Calculated properties

Fm-3m Cu(100) on Fm-3m Rh(100) by r²SCAN+rVV10 => work of separation W_sep 3.95 J/m^2, d_min (film–substrate) 2.38 Å, contact potential difference Φ(film) − Φ(substrate) -0.624 eV
bilayer CdCl2 by r²SCAN+rVV10 => ideal work of separation 0.184 J/m^2, shear stiffness 11.9 GPa/nm, interlayer distance between facing atomic planes 2.97 Å
MnAl (001) on top of Na₂O (111) by r²SCAN+rVV10 (remark: this method failed a lab check: work of separation) => work of separation W_sep 0.432 J/m^2
Zn₂SnO₄ (010) [spinel (110)]/cubic CdS (110) interface by r²SCAN+rVV10 with HSE06 band edges => VBO (film relative to the substrate) -0.556 eV, CBO (film relative to the substrate) 0.150 eV
BL TiS₂ by r²SCAN+rVV10 (remark: this method failed a lab check: work of separation) => ideal work of separation 0.323 J/m^2
Ca0.5Pb0.5HfO3/La0.5Bi0.5Lu0.5Y0.5O3 on BaSnO3(001) by a dielectric-dependent hybrid + spin-orbit coupling => VBO (first layer relative to the second layer) 0.00453 eV, calculated Eg(first layer) 4.43 eV, calculated Eg(second layer) 3.98 eV
cubic C (111) contacted by NbTe₄ (100) by r²SCAN+rVV10 with HSE06 band edges (remark: this method failed a lab check: a barrier's change between two metals on one substrate) => Schottky barrier Φn 3.58 eV, Schottky barrier Φp 1.72 eV
ML GaSe contacted by W (100) by r²SCAN+rVV10 with HSE06 band edges (remark: the sheet didn't stay whole; this method failed a lab check: a barrier's change between two contacts, against spectra) => Schottky barrier Φn 1.62 eV, Schottky barrier Φp 1.36 eV
AlTaO₄ (010)/As₂O₅ (110) interface by r²SCAN+rVV10 with HSE06 band edges => VBO (film relative to the substrate) -0.431 eV, CBO (film relative to the substrate) 0.763 eV
tetragonal GeO₂ (100)/Ba₃In₂O₆ (001) interface by r²SCAN+rVV10 with HSE06 band edges => VBO (film relative to the substrate) -3.61 eV, CBO (film relative to the substrate) -1.97 eV
Mg₃Co₂Ga₇ (space group C2/c) by r2SCAN meta-GGA => exothermicity of the reaction with Mg(s) 0.17 eV per Mg atom, weight gain in the first step of magnesium uptake 7.2 %
Mg (0001) on top of Mg₂PN₃ (100) by r²SCAN+rVV10 (remark: this method failed a lab check: work of separation) => work of separation W_sep 1.00 J/m^2